DFT results

## HCOOH* → COOH* + H* on Mo(110) precovered with 2.7 CH2CHCH2/nm², in-plane cell area 1.12 nm²
RPBE//rev-vdW-DF2 results
remark: the barrier may be far too high, as the path may not begin at the reactant's lowest pose
energy barrier for the surface reaction from the adsorbed initial state: 0.27 eV

## interstitial B at the Σ5 (310)[001] symmetric tilt grain boundary in CsCl-type NiAl, uniaxial tensile strain along the GB normal at 0 K with fixed transverse dimensions, one boron atom per 0.52 nm² of GB, bicrystal of 112 sites, 5.7 Å wide at its narrowest, 13 Å between GBs
r2SCAN meta-GGA results
average transverse stress at the maximum normal stress, tensile positive: 17.2 GPa
boundary shear stress at the highest normal stress: 0.0 GPa

## the gas-phase ligand exchange IrCl(CO)3 + Si2H6 → IrH(CO)3 + SiH3SiH2Cl
r²SCAN-D4//ωB97X-D3(BJ) results
remark: not checked against measurements
enthalpy of the singlet transition state for step 2 of 2 relative to the separated reactants at 298 K: 30.8 kJ/mol

## cubic trinickel silicide [Pm-3m, no. 221], Al diffusion via vacancies, substituting for Ni, as a complex with a vacant Ni site
optB86b-vdW on r²SCAN geometries results
remark: not checked against measurements; an upper bound; activation energies built on it missed their lab check
Em (3D): 0.96 eV
highest transition-state energy among the impurity hops, referenced to the ground-state impurity–vacancy complex: 0.71 eV

## Si(110) with a single hydrogen atom chemisorbed on each first-layer silicon atom, etch step (*Si)(*SiH)2Si• + CF4(g) → (*Si)(*SiH)2SiF + CF3(g) (the dangling bond taking F from CF4), simulation cell of 1.25 nm²
RPBE//r²SCAN+rVV10 results
remark: r2SCAN+rVV10 missed its lab check on barriers; semilocal DFT tends to lower or remove radicals' barriers
barrier height ΔE‡ above the adsorbed pre-reaction complex: 1.21 eV
energy of the transition state with respect to the infinitely separated reactants: 1.26 eV
reverse barrier height measured from the adsorbed product state: 1.43 eV
maximum energy increase from any state to any later state along the reaction path, counting desorption: 1.26 eV

## luzonite-type Ga3AlAs4, Fe on the Al site (Fe_{Al}), chemically ordered alloy, growth conditions giving the lowest formation energy, Δμ(Fe) = 0 eV, Δμ(Al) = -1.03 eV with respect to elemental Fe and Al
r²SCAN with HSE06 band edges results
remark: the defect may not keep this charge in a larger cell; not checked against measurements
E_form at the VBM (q = +2): 1.89 eV

## cubic Al2Sc [Fd-3m, no. 227], free-standing 1.07 nm thick (100) film, 11-layer slab, both surfaces Al-terminated, T = 300 K, transport along the higher-conductance in-plane <110> direction
r2SCAN meta-GGA results
remark: not checked against measurements
ballistic Landauer conductance per unit width at μ − EF = -0.2 eV: 4.68 G₀/nm
ballistic Landauer conductance per unit width at μ − EF = -0.1 eV: 5.10 G₀/nm
ballistic Landauer conductance per unit width at μ − EF = +0.1 eV: 5.13 G₀/nm
ballistic Landauer conductance per unit width at μ − EF = +0.2 eV: 5.85 G₀/nm

## reaction Ru(EtCp)2* → Ru(cyclo[C(CH2CH2)CHCHCHCH])(EtCp)* + H* on Al/Ru-terminated RuAl(110)
optB88-vdW//rev-vdW-DF2 results
remark: the same calculation in rev-vdW-DF2 missed its lab check
energy barrier for the surface reaction from the adsorbed initial state: 0.80 eV
transition-state level on the energy profile, with the gas-phase reactant as zero: -0.55 eV